DFT results

| formula | case | functional | remark | soft-mode frequency along a [cm-1] | soft-mode frequency along b [cm-1] | soft-mode frequency along c [cm-1] | soft-mode share of the ionic permittivity along a | soft-mode share of the ionic permittivity along b | soft-mode share of the ionic permittivity along c |
|---|---|---|---|---|---|---|---|---|---|
| rutile TiO2 | (111) film at +3% biaxial strain, space group Cc, the ideal rutile cell's axes a ≤ b | LDA | the same calculation in r2SCAN+rVV10 missed its lab check; functionals disagree on how polar it is; the cell is polar, so this may be a frozen ferroelectric's response; r2SCAN+rVV10 missed a lab check of how strain shifts anatase's soft mode; undoped rutile TiO2 comes out much too soft | 69 | 69 | 47 | 0.56 | 0.56 | 0.18 |